DFT results

Kr (P63/mmc, hexagonal) was studied in r²SCAN+rVV10, where its hole conductivity effective mass (directional harmonic mean) equals 1.978 mₑ.

SrHfO3 (Cmcm) was studied in DFT-PBEsol, where its hole conductivity effective mass (directional harmonic mean) equals 2.350 mₑ.

Li2N2C2SO (Pm, monoclinic) was studied in TASK (remark: doubtful), where its hole conductivity effective mass (directional harmonic mean) equals 1.049 mₑ.

Zr2S3Se (C2/m, monoclinic) was studied in GFN1-xTB (tight binding), where its hole conductivity effective mass (directional harmonic mean) equals 0.637 mₑ.

Within HLE16, Mg3Sr2BaO6 (C2, monoclinic) is found to have a hole conductivity effective mass (directional harmonic mean) of 3.608 mₑ.

Li2MgSiTe4 (I-42m, tetragonal) was studied in r²SCAN-L (remark: doubtful), where its hole conductivity effective mass (directional harmonic mean) equals 1.083 mₑ.

Within LAK, W3MoTe8 (Imm2, orthorhombic) (ε_biax = -1% in the (010) plane) (remark: doubtful) is found to have a hole conductivity effective mass (directional harmonic mean) of 0.505 mₑ.

Lu2SSe2 (Immm, orthorhombic) (uniaxial [001] strain of -1%) was studied in mTASK, where its hole conductivity effective mass (directional harmonic mean) equals 0.438 mₑ.

Within DFT-r2SCAN, CaSrRb2AsP (Pm, monoclinic) (ε = +3% along [100], all other strain components zero) is found to have a hole conductivity effective mass (directional harmonic mean) of 1.231 mₑ, an E_strain of 3.348 meV atom⁻¹ and a tension-positive uniaxial stress of 1.007 GPa.

Within DFT (LDA), TaSrNO2 (Ima2, orthorhombic) is found to have a hole conductivity effective mass (directional harmonic mean) of 0.445 mₑ.

ZnInSbTe (R3m) (on the lattice of ZnInAsTe) was studied in DFT-PBEsol, where its hole conductivity effective mass (directional harmonic mean) equals 0.115 mₑ.

Within DFT-PBEsol, Ge4SSe2Te (R3m, rhombohedral) (remark: doubtful: it relaxed to a cell whose proportions differ from the given one's by over 8%) is found to have a hole conductivity effective mass (directional harmonic mean) of 0.160 mₑ.